First-principles data

Formula, Case, Method, Result
gaseous CI3, name: triiodomethyl radical, ωB97X-D3(BJ), r(C-I) (center to ligand) 2.037 Å; angle subtended at C by two I atoms 120 °
reactant complex of the gas-phase oxidative addition Ru(PhEt) + CH3CH2I → Ru(C2H5)(PhEt)I, triplet; PhEt: ethylbenzene, ωB97X-D3(BJ), scissile C–I bond distance 2.14 Å; Mayer bond order of the C–I bond broken in the reaction 0.98; r(Ru–C) for the bond made in the reaction 3.80 Å; MBO of the Ru–C bond that forms in the reaction 0.03; r(Ru–I) for the bond made in the reaction 2.62 Å; MBO of the Ru–I bond that forms in the reaction 0.60
transition state for gas-phase oxidative addition of CH3CH2I to W(CO)5 to give W(C2H5)I(CO)5, on the singlet surface, ωB97X-D3(BJ), C-I distance (breaking bond) 2.63 Å; bond order (Mayer) of the C–I bond undergoing cleavage 0.52; length of the forming W–C bond 2.90 Å; MBO of the forming W–C bond 0.33; length of the forming W–I bond 2.85 Å; MBO of the forming W–I bond 0.51
the reactant complex of the gas-phase oxidative addition Mo(CH2CHCH2)Cp(CO) + CH3CH2I → Mo(CH2CHCH2)(C2H5)CpI(CO), singlet, ωB97X-D3(BJ), scissile C–I bond distance 2.13 Å; Mayer bond order of the C–I bond broken in the reaction 0.99; r(Mo–C) for the bond made in the reaction 3.94 Å; MBO of the Mo–C bond that forms in the reaction 0.00; r(Mo–I) for the bond made in the reaction 2.72 Å; MBO of the Mo–I bond that forms in the reaction 0.66